Calculated properties

- Zr (P63/mmc), cleavage on the (11-20) plane, cut between atomic planes 1.62 Å apart: r2SCAN+rVV10 on r2SCAN geometries (remark: not checked against measurements; r2SCAN probably overstates the clean faces' magnetism) relaxed cleavage energy (sum over both faces, 1×1 cell) 3.90 J/m2, ideal work of separation W_sep to create two unrelaxed surfaces 4.12 J/m2, ideal cleavage strength (rigid separation, estimated at the opening where the r2SCAN stress peaks) 18.2 GPa
- HCOOH(ads) → COOH(ads) + H(ads) on Ru(10-15) with 0.6 nm⁻² of preadsorbed para-cymene, 1.69 nm² cell, cymene: p-cymene: RPBE//rev-vdW-DF2 (remark: the search may have missed a lower arrangement of the layer; any barrier to entering the layer is left out) ETS relative to the gas-phase reactant -0.14 eV
- gas-phase silylation Co(EtCp)2 + SiH4 → Co(EtCp)(SiH3) + EtCpH, EtCpH: 1-ethylcyclopentadiene: transition-state theory with Eckart tunneling on ωB97M-V//ωB97X-D3(BJ) (remark: not checked against measurements; part of the path wasn't followed, so the barrier may be higher; needs a change of spin, so may be far slower) log10 of the reaction probability per collision (100 °C, doublet path, high-pressure limit) -24.3, log10 of the reaction probability per collision (200 °C, doublet path, high-pressure limit) -20.1, log10 of the reaction probability per collision (300 °C, doublet path, high-pressure limit) -17.4, log10 of the reaction probability per collision (400 °C, doublet path, high-pressure limit) -15.4
- Se-substituted SiGe (F-43m, Ge-site dopant fraction 6.25%, dopant concentration 1.5×10²¹ cm⁻³), non-SOC calculation, ordered alloy host at its undoped r2SCAN lattice constants, periodic neutral impurity array: DFT (r2SCAN) (remark: not checked against measurements; its carriers are neither clearly free nor bound; the conduction band edge is ill-defined) conduction band edge shift ΔEc on doping (lowest split level) -0.341 eV, Bloch spectral weight of the lowest-lying level of the split CB edge 64 %, shift of the second-lowest split CBM level upon doping 0.257 eV, fraction of conduction-band-edge spectral weight in the second lowest of the split levels 31 %
- amorphous In-Ga-Zn oxide (In:Ga:Zn = 2:1:3), H atom (neighbours In at 1.90 Å (which has 5 O), In at 2.06 Å (5 O); nearest O at 2.60 and 2.72 Å) at an O vacancy holding one H (charge 0; as H on metal; the missing O was bonded to 1 In and 2 Zn; nearest metals Zn at 1.9 Å, In at 2.2 Å, Zn at 2.2 Å, In at 2.8 Å and Zn at 3.1 Å): HSE06 on r2SCAN geometries (remark: a learned potential made the glass; it may ionize in a larger cell; this form is never the stable one in HSE06) atomic s spin population ρs in the PAW sphere 0.020 electrons
- GaAlSb2 (P-4m2), P_i defect, ordered structure, atoms exchanged with the bulk elements: hybrid DFT (HSE06) (remark: a lower state may be missing; not checked against measurements) formation energy ΔEf with the Fermi level at the center of the bandgap 2.42 eV, lowest-formation-energy charge state at midgap -1 e, formation energy at the VBM for charge state +1 2.01 eV, formation energy at the VBM for charge state -1 2.96 eV
- aqueous NH2O⁻ cleavage of the Si-As bond of the SiH2(OH)-AsH2 cluster, a model of arsenic-doped silicon, 3 additional explicit water molecules, 1 M etchant, associative mechanism: LC-ωPBE-D3(BJ)/SMD//B3LYP-D4 (remark: this method missed its lab check) overall free-energy barrier ΔG‡ (25 °C, largest climb from the reactants or any earlier minimum) 34.0 kJ/mol, common logarithm of the transition-state theory (TST) rate per bond per second in 1 molar etchant at 25 °C 6.8
- Si,Ce-codoped polar orthorhombic HfO2 (Pca2₁) with 3.12% Si and 3.12% Ce on the cation sites, fully relaxed Hf30SiCeO64 supercell, one special quasi-random structure: r2SCAN+rVV10 mass density ρ 10.227 g/cm³, effective polar vibrational mode frequency 301 cm-1
- an O vacancy with added N near the interface of orthorhombic HfO2(100) on amorphous SiO2, 0.3 Å into the orthorhombic HfO2 from interface 1: DFT (r2SCAN) (remark: one site in one model; the defect moves or rebonds away from this site; includes a wider rearrangement of the stack; the same calculation in HSE06 missed its lab check) ε(+5/0) − E_VBM (orthorhombic HfO2) 1.33 eV, ε(+5/-1) − E_VBM (orthorhombic HfO2) 1.35 eV
- reaction Al(Me-amd)(CH3)* → Al(CH3)* + Me-amd* on NiAl(100), Me-amd: N,N'-dimethylacetamidinate: non-spin-polarized r2SCAN+rVV10//rev-vdW-DF2 (remark: the same calculation in rev-vdW-DF2 missed its lab check; these minima needn't be the lowest) forward barrier height from the neighbouring reactant-side minimum to the transition state 0.015 eV, transition-state energy relative to the local minimum just after it on the reaction path 1.054 eV
- fluorite PtAl2(110) under a thin melt-quenched Al2O3 layer, overlayer of 51 atoms/nm², configurational average (n = 2), 148 Å² surface supercell: DFT (r2SCAN) (remark: a learned potential made the layer) average length of the Al–Al bonds joining the added atoms to the substrate 2.81 Å, average Al–O bond length between deposited atoms and the substrate 1.88 Å, average Pt–Al bond length between deposited atoms and the substrate 2.58 Å
- bare Ir(111), band of the antisymmetric Mo-F stretch of F bonded to Ir and Mo (one mode per cell) at the reacting site after the step MoF6 → MoF5* + F*, 1.0 nm² cell: DFT-PBEsol (remark: the product may have lower forms) average length of the stretching bonds 2.130 Å